a search for hops corrected in HSE06 (with a learned potential, which alone relaxed some or all structures) run on ferroelectric LN [R3c], ion: O, by: vacancy, directions: 3 finished: O vacancy migration barrier for 3D diffusion (HSE06) = 0.81 eV
r2SCAN meta-GGA run on GdRhAl [Pnma] finished: formation enthalpy = -0.90 eV atom⁻¹
HSE06 hybrid DFT run on Cu2HgSiSe3S [Cm] finished: formation enthalpy = -0.45 eV atom⁻¹
r2SCAN meta-GGA run on SiSe (silicon monoselenide) [Pmna] finished: computed min. direct gap = 0.63 eV
DFT-LDA run on Mg6Cu2In [Immm], (010) surface finished: WF = 3.27 eV
r2SCAN+rVV10 run on Zn2SnGeAs4 [I-4] finished: incompressibility = 68 GPa
band alignment (HSE06, as a correction to r2SCAN) run on double perovskite Ba2CaTeO6(100) surface (remark: from the mean of two faces 0.9 eV apart; about 1.5 eV more on a face of like energy) finished: CBO with respect to cubic SiC (HSE06) = 3.84 eV
r2SCAN+rVV10 run on Hg7Cd24PtTe32 [Cmm2] finished: computed VBM–CBM gap = 0.26 eV
r2SCAN meta-GGA run on Tm3Co2Si3 [Cmcm] finished: shear modulus G = 80 GPa, Young's modulus of elasticity = 195 GPa
r2SCAN+rVV10 run on Au3(BN4O12)(NO2)4(NO3)12(01-1) surface [P-1] (remark: perhaps lowered by a distortion) finished: E_surf = 0.26 J/m^2
r2SCAN meta-GGA run on Ge2OsSi21O48 [P1] finished: total magnetic moment per atom = 0.00 Bohr magnetons per atom
r2SCAN meta-GGA run on YCuSb2 [P4/nmm], (113) surface finished: WF = 4.12 eV